Simulation summary

vdW-DF-cx predicts that Ag2AuTlTiS4 in P-42m has a formation enthalpy of -0.53 eV atom⁻¹.
r²SCAN gives Pt₃TeSOSe₃ in No. 8 (remark: doubtful: it includes the strain energy of another functional's geometry) a formation enthalpy of -0.39 eV atom⁻¹.
RPA@r2SCAN gives LiInO2 in R-3m a formation enthalpy of -1.97 eV atom⁻¹.
PET-MAD-S 1.6 (machine-learned potential) gives cesium sodium bismuth bromide (CsNa₂BiBr₆) in No. 146 a formation enthalpy of -1.58 eV atom⁻¹.
HSE06 predicts that Ti2SiO6 in P-31m has a formation enthalpy of -2.83 eV atom⁻¹.
PBEsol predicts that Pd4Al7In in P-43m has a formation enthalpy of -0.56 eV atom⁻¹.
r2SCAN+SOC predicts that intermetallic ScZrW₄ in No. 216 has a formation enthalpy of -0.03 eV atom⁻¹.
r2SCAN+rVV10 predicts that CaMnS₂O₈ in No. 12 has a formation enthalpy of -2.11 eV atom⁻¹.
PBEsol gives Ga₂Al₃P₃As₂ in No. 44 a formation enthalpy of -0.45 eV atom⁻¹.
PBEsol predicts that intermetallic YTi₂Rh₃ in No. 123 has a formation enthalpy of -0.76 eV atom⁻¹.
SevenNet-l3i5 (machine-learned potential) predicts that HgCd₃S₂Te₂ in No. 156 has a formation enthalpy of -0.42 eV atom⁻¹.
WC predicts that yttrium cobalt aluminum silicide (Y₃CoAl₃Si₂) in No. 189 has a formation enthalpy of -0.77 eV atom⁻¹.